First-principles data

* ScAlO3 (scandium orthoaluminate) (R3c, no. 161): LAK theoretical electronic band gap 5.49 eV
* Al2 Ga1 Sb3(11-20) surface (P3m1, no. 156), 8.7 Å thick film: HSE E_vac − E_CBM 3.93 eV
* Ba (Im-3m): GGA-PBE Hill-averaged Poisson ratio 0.237 [expt.: Poisson's ratio 0.276 (bcc (A2))]
* Co3 Ge2 Si1 Ti3 (P-6, no. 174): GGA-PBEsol unit-cell edge length a 6.032 Å, c-axis lattice parameter 3.726 Å, calculated density 6.985 g/cm^3, mean nearest-neighbour distance 2.396 Å, average nearest-neighbor distance around Ti (CN = 15) 2.830 Å
* C1 Ge3(100) surface (P-4m2, no. 115), 16.3 Å thick film: GGA-PBE average DOS within approximately ±0.2 eV of the Fermi level 0.126 states/eV per atom
* TiSi (Cmmm): optB88-vdW average DOS within approximately ±0.4 eV of the Fermi level 0.585 states/eV per atom
* litharge (lead monoxide), 2D slab, 4L: HSE06@PBE theoretical electronic band gap 2.33 eV [expt.: bulk PbO (litharge (α, tetragonal), P4/nmm): band gap 1.9 eV]
* Mo3 N2 Ti1(100) surface (Imm2, no. 44), 8.5 Å thick film: GGA-PBE E_vac − EF 3.81 eV
* rock-salt rubidium chloride: GGA-PBEsol relative permittivity εr (electronic contribution, averaged over directions) 2.394, n_avg (long-wavelength limit, mean over directions) 1.547, birefringence Δn (ne − no) 0.000 [expt.: electronic permittivity 2.2 (low temperature), refractive index 1.4936 (cubic, at 589 nm)]
* Fe1 Pd5 (Cm, no. 8): EAM (force field) volume 14.3 A^3/atom
* alpha-cristobalite-like carbon dioxide(100) surface, 4.1 Å thick film: GGA-PBE surface energy per unit area -0.99 J/m²
* TiSiO4 (titanium orthosilicate) (Cmmm, no. 65), (010) facet, 6.3 Å thick film: HSE03 valence band maximum below the vacuum level 8.65 eV
* As4 O2 S1 Se3, 2D slab: HSE06@PBE (remark: doubtful) valence band maximum below the vacuum level 5.61 eV
* TaGe2 (tantalum digermanide), (0001)-oriented slab, ≈11 Å thick, Ge → Si substitution at the outermost Ge sites: GGA-PBEsol average DOS within approximately ±0.2 eV of the Fermi level 0.668 states/eV per atom
* C1 Si7, 2D slab: GFN1-xTB (tight binding) in-plane ⟨Y2D⟩ 58.12 N/m
* RuAl (R-3m), neutral Al vacancy, under -1.5% of biaxial strain in the (111) plane, 32-atom cell: GGA-PBEsol average displacement of first-nearest-neighbor atoms away from the defect site -0.081 Å, largest displacement magnitude among host-lattice atoms 0.106 Å